Computed values

According to r2SCAN meta-GGA, SnGaBr5 in Immm has a calculated E_gap of 0.6 eV. According to EAM (force field), TiCoNi2 intermetallic in #123 (-1% biaxial strain in the (001) plane) has an average volume per atom of 12 A^3/atom. At the DFT (PBEsol) level, KHgSe (potassium mercury selenide) in #12 (on the lattice of KHgS) shows a lowest optical phonon frequency at Γ (imaginary shown as negative) of 45.96 cm⁻¹. According to r2SCAN meta-GGA, tantalum diarsenide in #12 (+3% uniaxial strain along [010]) has an average volume per atom of 18 A^3/atom. According to DFT (PBEsol), Cu3ZnAl2 in Imma (-1.2% biaxial strain in the (001) plane) has an electronic DOS in a window of about ±0.4 eV centered on the Fermi energy of 0.192 states/eV per atom, a ΔE vs. the undeformed cell of 3.342 meV atom⁻¹ and a mean biaxial stress (tension positive) of -3.331 GPa. At the EAM (force field) level, Ta3Co2Cu intermetallic in #123 (remark: doubtful: it relaxed to a cell whose proportions differ from the given one's by over 8%) shows an incompressibility of 135 GPa. According to BLYP, La3LuIn4 intermetallic in #123 has an electronic DOS in a window of about ±0.2 eV centered on the Fermi energy of 0.624 states/eV per atom. At the HSE06 hybrid DFT level, ordered TiSi0.5Ge0.5O4 in #119 shows an average volume per atom of 10 A^3/atom.